1. Mo₅B₆ in Cmmm, +3% biaxial strain in the (001) plane, other dimensions held: r²SCAN (remark: doubtful: the average over energy may be far from the value at the Fermi level itself, and can even change the other way) electronic density of states near the Fermi level (within about 0.4 eV) 0.399 states/eV per atom
2. PdRuFe4 in Cmme, +2.4% biaxial strain in the (001) plane: PBE electronic density of states near the Fermi level (within about 0.4 eV) 0.984 states/eV per atom, spin polarization around the Fermi energy -16.64 %, largest local magnetic moment (spin contribution) 2.788 μB, mean in-plane stress (negative in compression) 6.735 GPa
3. HgSe₂ in Pa3̄: rSCAN electronic density of states near the Fermi level (within about 0.4 eV) 0.168 states/eV per atom
4. D023 MnPd₃ in I4/mmm, spins alternating (100) planes: PBE (remark: doubtful) electronic density of states near the Fermi level (within about 0.4 eV) 0.767 states/eV per atom
5. HfNbCN in R3m: PBE electronic density of states near the Fermi level (within about 0.4 eV) 0.329 states/eV per atom
6. AuCuSn₂ in P3̄1m, +2.4% uniaxial strain along [1-100], other dimensions held: PBEsol electronic density of states near the Fermi level (within about 0.4 eV) 0.356 states/eV per atom, E_strained − E_unstrained 4.239 meV/atom, uniaxial tensile stress (negative in compression) 2.848 GPa
7. Mo₃ReS₈ in P6̄m2, -1% uniaxial strain along [11-20]: LDA electronic density of states near the Fermi level (within about 0.4 eV) 0.248 states/eV per atom
8. IrCS₄ in P2₁/c, +1.5% uniaxial strain along [100]: r²SCAN electronic density of states near the Fermi level (within about 0.4 eV) 0.124 states/eV per atom
9. HfNb₂V₃N₆ in P3m1, +2% uniaxial strain along [11-20], other dimensions held: BLYP electronic density of states near the Fermi level (within about 0.4 eV) 0.417 states/eV per atom
10. Zr₂GeSiSe₈ in Pmmm: PBEsol electronic density of states near the Fermi level (within about 0.4 eV) 0.384 states/eV per atom
11. TaNbW₂S₄Se₄ in P6̄m2, +1.6% biaxial strain in the (0001) plane: LDA (VWN) electronic density of states near the Fermi level (within about 0.4 eV) 0.416 states/eV per atom
12. Pb₂CGe in P3m1, at 1 GPa: PBE electronic density of states near the Fermi level (within about 0.4 eV) 0.369 states/eV per atom
13. Ti6AlSiC4 in P-6m2, -2.25% biaxial strain in the (0001) plane: r²SCAN electronic density of states near the Fermi level (within about 0.4 eV) 0.304 states/eV per atom
14. Ta₂CN in Imm2, Imm2 order with 75% unlike pairs: r²SCAN electronic density of states near the Fermi level (within about 0.4 eV) 0.482 states/eV per atom, E − E(Imm2 order, 62% unlike pairs) -6.575 meV/atom
15. MgTi2O4 in Fd-3m, at 10 GPa: LDA electronic density of states near the Fermi level (within about 0.4 eV) 0.518 states/eV per atom
16. Al₈N₅P₃ in P3m1: PBE electronic density of states near the Fermi level (within about 0.4 eV) 0.055 states/eV per atom